With DD-RSH-CAM, we obtain for the point defect Mg_{Y} in rhombohedral YOF (remark: this charge state isn't settled) a closest magnesium–fluorine distance, charge state +3 of 1.98 Å and a Mg dopant offset from the lattice site at q = +3 of 0.66 Å.